Computed values

| Compound | System | Functional | Remark | Result |
|---|---|---|---|---|
| near-interface Si dangling bond with two O and one Si back-bonds at SiO2 on Si(110) | 1.4 Å into the amorphous SiO2 from interface 1, total charge 0, reaction: Si• + NH3 → Si-NH2 + H | HSE06 | one path at one site in one model; the released atom ends up bonded, not free; an end point may not be fully relaxed; more than one step, with one saddle converged; not checked against measurements | forward barrier 0.21 eV |
| an O vacancy near the interface of amorphous HfO2 on amorphous SiO2 | 0.3 Å into the amorphous HfO2 from interface 1, total charge 0, reaction: the O vacancy + H2 → 2 H on its cations | r2SCAN+rVV10 | one path at one site in one model; the H2 is bound to the site; the reactants have a lower arrangement; not checked against measurements | forward barrier 0.19 eV; reaction energy (final less initial state) -1.18 eV |
| an O vacancy near the interface of amorphous SiO2 on amorphous InGaZnO4 | 0.1 Å into the amorphous SiO2 from interface 2, total charge 0, reaction: the O vacancy + H2 → 2 H on its cations | r2SCAN | one path at one site in one model; not checked against measurements | forward barrier 1.35 eV; reverse barrier 2.25 eV; reaction energy (final less initial state) -0.90 eV |
| an As dangling bond (backed by two Ga and one Al) near the interface of Al2O3 on As-terminated GaAs(001) | 1.0 Å into the GaAs from interface 2, the lower As-terminated (001) face of GaAs against Al2O3, total charge 0, reaction: As-H → bare As + H in a nearby bond | HSE06 | one path at one site in one model; the bonds that change differ from those named; not checked against measurements | forward barrier 1.69 eV |
| O vacancy close to the SiO2/GaN interface for the two polar orientations of GaN | 0.7 Å into the amorphous SiO2 from interface 1, the Ga face, (0001), of GaN against SiO2, total charge 0, reaction: the O vacancy + H2 → 2 H on its cations | HSE06 | one path at one site in one model; not checked against measurements | forward barrier 0.39 eV; reverse barrier 1.71 eV; reaction energy (final less initial state) -1.32 eV |
| N-Ga3 dangling bond near the polar GaN/Si3N4 interfaces | 0.8 Å into the GaN from interface 2, the N face, (000-1), of GaN against Si3N4, total charge 0, reaction: N-H + H′2 → N-H′ + HH′ | RPBE | one path at one site in one model; an end point may not be fully relaxed; more than one step, with one saddle converged; the path dips below its start; not checked against measurements | forward barrier 0.60 eV |
| dangling bond of Si3≡C• type near the SiO2 interface with both polar faces of 4H-SiC (model 3) | 0.8 Å into the 4H-SiC from interface 2, the C face, (000-1), of 4H-SiC against SiO2, total charge 0, reaction: C• + H2 → C-H + H | HISS | one path at one site in one model; the same calculation in HSE06 missed its lab check | forward barrier 0.68 eV; reverse barrier 0.66 eV; reaction energy (final less initial state) 0.02 eV |
| regular Al-O bond near the interface of Al2O3 on GaN(0001) | 1.6 Å into the amorphous Al2O3 from interface 1, the Ga face, (0001), of GaN against Al2O3, total charge 0, reaction: among the atoms of Al-O + H2, a step that breaks Ga-O, O-Al and H-H and forms Ga-H and O-H | HSE06 | one path at one site in one model; a more direct path may be much lower; not checked against measurements | forward barrier 0.83 eV; reverse barrier 0.44 eV |
| O vacancy near the interface between amorphous Al2O3 and bixbyite In2O3(001), Al2O3 on top | 2.4 Å into the bixbyite In2O3 from interface 1, total charge +1, reaction: H in the O vacancy → the vacancy + H on a nearby anion | HSE06 | one path at one site in one model; not checked against measurements | forward barrier 1.71 eV |
| Si dangling bond (two O neighbors and one Si neighbor) near the interface between SiO2 and Si0.75Ge0.25(110) pseudomorphically strained to Si | 1.4 Å into the amorphous SiO2 from interface 1, total charge 0, reaction: Si• + HF → Si-F + H | LC-ωPBE | one path at one site in one model; not checked against measurements | forward barrier 0.81 eV; reverse barrier 1.88 eV; reaction energy (final less initial state) -1.07 eV |
| near-interface As dangling bond back-bonded to one Al, one Ga and one In in Al2O3/As-terminated In0.5Ga0.5As(001) | 1.1 Å into the In0.5Ga0.5As from interface 1, the upper As-terminated (001) face of In0.5Ga0.5As against Al2O3, total charge 0, reaction: As-H → bare As + H on a nearby anion | HISS | one path at one site in one model; not checked against measurements | forward barrier 0.96 eV; reverse barrier 0.10 eV; reaction energy (final less initial state) 0.86 eV |
| normal O site near the interface of an amorphous Al2O3 film on amorphous In3GaZn2O8 | 6.8 Å into the amorphous In3GaZn2O8 from interface 1, total charge +1, reaction: O-H → H on another O, sought towards the channel's middle | HSE06 | one path at one site in one model; the start is hardly a minimum; not checked against measurements | forward barrier 0.01 eV |
| N-Ga3 dangling bond near the polar Al0.25Ga0.75N/SiO2 interfaces | 0.9 Å into the Al0.25Ga0.75N from interface 2, the N face, (000-1), of Al0.25Ga0.75N against SiO2, total charge 0, reaction: N• + H2 → N-H + H | r2SCAN | one path at one site in one model; a route with other bond changes is lower; a higher saddle may be missing; not checked against measurements | forward barrier 1.12 eV; reverse barrier 1.43 eV |
| a Si dangling bond (backed by two Si and one O) near the interface of La-doped HfO2/SiO2 on Si(001) | 0.5 Å into the Si from interface 1, the upper (001) face of Si against SiO2, total charge 0, reaction: Si• + H2 → Si-H + H | r2SCAN+rVV10 | one path at one site in one model; the released atom ends up bonded, not free; may include a change elsewhere in the stack; the same calculation in HSE06 missed its lab check | forward barrier 0.94 eV |
| an O vacancy near the interface of amorphous HfO2 on amorphous In2O3 | 2.4 Å into the amorphous In2O3 from interface 1, total charge +1, reaction: H in the O vacancy → the vacancy + H on a nearby anion | HISS | one path at one site in one model; an end point may not be fully relaxed; may include a change elsewhere in the stack; not checked against measurements | forward barrier 1.57 eV |
| unsaturated bond on a Si atom bonded to three N atoms, close to the interface of Si3N4 on the polar faces of Al0.25Ga0.75N | 5.1 Å into the amorphous Si3N4 from interface 2, the N face, (000-1), of Al0.25Ga0.75N against Si3N4, total charge 0, reaction: Si-H + HF → Si-F + H2 | HISS | one path at one site in one model; not checked against measurements | forward barrier 1.88 eV; reverse barrier 0.86 eV; reaction energy (final less initial state) 1.01 eV |
| a Si dangling bond (backed by two Ge and one Si) near the interface of HfO2/SiO2 on Si0.75Ge0.25(001) strained to Si | 0.6 Å into the Si0.75Ge0.25 from interface 4, the lower (001) face of Si0.75Ge0.25 against SiO2, total charge 0, reaction: Si-H + HF → Si-F + H2 | RPBE | one path at one site in one model; not checked against measurements | forward barrier 1.47 eV |